Calculations on a Si(N) center (site 3 of 4) in ordered In0.75Al0.25N (space group Cm) (1 in every 16 substituted) with r²SCAN (remark: doubtful) yield a cell spin magnetic moment of 0.344 μ_B and a largest atomic spin magnetic moment of 0.071 μ_B.
With PBE0, we obtain for a Sb(Sn) center in TiSnS4 (space group P3m1) (1 in every 4 substituted) (remark: doubtful) a cell spin magnetic moment of 0.500 μ_B and a largest atomic spin magnetic moment of 0.099 μ_B.
With r²SCAN, we obtain for a Ca(Li) center (next to 4 Bi and 4 Li) in cubic trilithium bismuthide (1 in every 24 substituted) (remark: doubtful: the moment doesn't fit the electron count, so bands are partly filled on this k-mesh) a cell spin magnetic moment of 0.778 μ_B and a largest atomic spin magnetic moment of 0.045 μ_B.
With r²SCAN, we obtain for a neutral Va(Ca) center in calcium dichloride (space group Fm-3m) (24 atoms/cell) (remark: doubtful: the moment doesn't fit the electron count, so bands are partly filled on this k-mesh) a cell spin magnetic moment of 1.335 μ_B and a largest atomic spin magnetic moment of 0.093 μ_B.
Calculations on a neutral H(i) center in rocksalt rubidium bromide (32 atoms/cell) with GGA-PBEsol yield a cell spin magnetic moment of 1 μ_B.
With r2SCAN+D3(BJ)-ATM, we obtain for an Y(Gd) center in hexagonal gadolinium sesquioxide (1 in every 12 substituted) a cell spin magnetic moment of 77 μ_B and a largest atomic spin magnetic moment of 6.829 μ_B.
Calculations on a Zn(Al) center (site 2 of 4) in ordered AlTe0.5Se0.25S0.25 (space group P3m1) (1 in every 16 substituted) with PBEsol+D3 (remark: doubtful: the moment doesn't fit the electron count, so bands are partly filled on this k-mesh) yield a cell spin magnetic moment of 0.552 μ_B and a largest atomic spin magnetic moment of 0.041 μ_B.
With GGA-PBEsol, we obtain for N substituting for O in rutile SnO2 (space group P42/mnm) (1 in 32) a cell spin magnetic moment of 1 μ_B and a largest atomic spin magnetic moment of 0.673 μ_B.